PET-OMat-S (machine-learned potential) gives SrCoPdO6 [P312] a G_VRH of 32.85 GPa, a Young's modulus (Voigt–Reuss–Hill average) of 87.85 GPa, an elastic stiffness c11 of 166.2 GPa, an elastic stiffness c12 of 94.17 GPa, an elastic stiffness c13 of 57.25 GPa and an elastic stiffness c33 of 102.0 GPa.
DD-r2SCANH predicts that C5H9NO3S [P1] (at 1.5 GPa) has a calculated VBM–CBM gap of 7.4 eV.
PBEsol gives LaCr4Se8 [R-3m] (non-spin-polarized) a V/N of 22 Å³ per atom.
r2SCAN-L predicts that HfRh5 [Cmmm] (remark: doubtful: it includes the strain energy of another functional's geometry) has a formation energy per atom of -0.5 eV/atom.
r²SCAN gives Sc3NbMn4 [Pmmm] a N(E) within ~0.2 eV of EF of 1.031 states/eV per atom, a DOS spin polarization near EF of -43.91 % and a maximum local spin moment of 3.323 μB.
HSE06 gives MgSnH6 [R-3] a V/N of 11 Å³ per atom.
HSE06 predicts that Ca4H6BrCl [C2/m] (uniaxially strained by +1.5% along [010]) has a V/N of 15 Å³ per atom.
PBEsol predicts that LaMnPtGe2 [I-4m2] (-3% biaxial strain in the (001) plane, other dimensions held) has a N(E) within ~0.4 eV of EF of 0.751 states/eV per atom, a maximum local spin moment of 2.968 μB and an avg. in-plane stress (+ = tension) of -8.088 GPa.